PBEsol gives Zr3PtNiAgAl3 (P-62m) a ΔEf of -0.7 eV atom⁻¹.

r²SCAN predicts that Fe4CoSi2 (R-3m) (remark: doubtful: it includes the strain energy of another functional's geometry) has a ΔEf of -0.2 eV atom⁻¹.

r²SCAN gives La2Ag2AlInGa4 (Pmm2) a ΔEf of -0.5 eV atom⁻¹.

r²SCAN gives Rb2LiRhF6 (Fm-3m) a ΔEf of -2.7 eV atom⁻¹.

BEEF-vdW gives SiGeSb2Se6 (R-3) (R-3 order with 0% unlike pairs) a ΔEf of -0.3 eV atom⁻¹.

r2SCAN+D3(BJ) predicts that Nb2Te9 (C2/c) has a ΔEf of -0.3 eV atom⁻¹.

mBEEF predicts that HgAl4As4Se (R3m) (remark: doubtful: it includes the strain energy of another functional's geometry) has a ΔEf of -0.6 eV atom⁻¹.

rev-vdW-DF2 gives CrAs2Se6 (R3) a ΔEf of 0.0 eV atom⁻¹.